Computed values

Compound  System  Method  Remark  (+1/0) charge transition level above the VBM of 4H-SiC [eV]  (0/-1) charge transition level above the VBM of 4H-SiC [eV]
C_Si substitutional defect near the SiO2-on-4H-SiC polar-face interfaces (model 3)  SiO2 on Si-face 4H-SiC(0001), interface 1, 3.2 Å deep in the 4H-SiC, site with 4 C neighbours  HISS  one site in one model; the same calculation in HSE06 missed its lab check  0.33  3.28